Simulation summary

Crystal & Symmetry & Functional & Result \\
\hline
CsSb$_{4}$O$_{6}$Br & P6/mmm & r2SCAN meta-GGA & r²SCAN energy gap without spin-orbit interaction 3.22 eV \\
Y2FeRhAl4 & Amm2 & r2SCAN meta-GGA & volume 18.6 A^3/atom \\
Pt$_{6}$AuIn & P4/mmm & r2SCAN meta-GGA & ε″ (interband, 3 eV) 12; ε″ (interband, 5 eV) 5.4 \\
Sc$_{3}$AuC & P-6 & r2SCAN meta-GGA & ε″ (interband, 3 eV) 7.9; ε″ (interband, 5 eV) 5.6 \\
C$_{18}$H$_{10}$Br$_{2}$N$_{2}$O$_{2}$S & C2/c & r2SCAN+rVV10 & average QTAIM atomic volume of C 10.1 Å³; average QTAIM atomic volume of H 6.3 Å³; average QTAIM atomic volume of O 16.3 Å³; average QTAIM atomic volume of N 16.6 Å³; average QTAIM atomic volume of S 6.9 Å³; average QTAIM atomic volume of Br 35.5 Å³ \\
Ti$_{4}$N$_{5}$ & I4/m & r2SCAN meta-GGA & mean Bader charge on titanium atoms 2.01 e; mean Bader charge on nitrogen atoms -1.61 e \\
Y4W2Ge3C3 & C2/c & r2SCAN meta-GGA & germanium 4p band centre (filled states only, Fermi level at zero) -3.31 eV; number of electrons in occupied 2p states per C atom 3.2; carbon 2p band centre (filled states only, Fermi level at zero) -3.59 eV \\
ScNiRuGa & F-43m & r2SCAN meta-GGA & average QTAIM atomic volume of Sc 9.4 Å³; average QTAIM atomic volume of Ni 14.3 Å³; average QTAIM atomic volume of Ru 19.1 Å³; average QTAIM atomic volume of Ga 13.5 Å³ \\